Computed values

| Compound | Space group | System | Theory | Remark | Result |
|---|---|---|---|---|---|
| CsFeMoO5 | Pnma | element: O | r²SCAN, with a core hole | - | mean O 1s binding energy with a core hole 529.02 eV; range of the O 1s binding energies over the sites 0.99 eV |
| PrCo2As2 | #139 | compare: mixture | PBEsol | 4f moments left out | largest moment on an atom in PBEsol 0.75 μB |